When the initial uptake of tricarbonyl(trimethylenemethane)ruthenium after the inhibitor ethanol (100 Pa; a layer with a one-molecule gap in each cell wherever it stays) on clean Mo(110) surface versus an a-SiO₂ surface with 4.1 OH groups per nm² (partial pressure of the precursor: 10 Pa) is calculated with transition-state theory on r2SCAN+rVV10 (no better than guessing on published processes) (remark: this method missed its lab check on sticking probabilities; first steps on ideal surfaces, not a film's selectivity; one patch of a glass that a learned potential made; the limits are for a further step that takes 1 s or no time; the reference surface relaxed to a lower form; the slab has a lower form; this approach missed its lab check on selectivity; uptake on Mo(110) is rough), the lower bound on the uptake rate on Mo(110) relative to that on SiO₂ at 250 °C, as log10 is -2.7, the lower bound on the uptake rate on Mo(110) relative to that on SiO₂ at 350 °C, as log10 is -2.3, the upper limit of log10 of the uptake rate on Mo(110) over that on SiO₂ at 250 °C is -1.2 and the upper limit of log10 of the uptake rate on Mo(110) over that on SiO₂ at 350 °C is 1.0.